DFT results

Si (elemental silicon), Tc in an interstitial position, charge 0, spin 1/2, about D2d symmetry, nucleus: Si with 4 Si at 2.36 Å, 5.93 Å from the atom with the most spin, mean of 8 alike by DD-PBE0 on HSE06 geometries (remark: sensitive to the k-mesh; the isotropic part lacks core polarization) => ²⁹Si a_iso -8.82 MHz, ²⁹Si anisotropic hyperfine parameter b (with A∥ = a + 2b) -0.57 MHz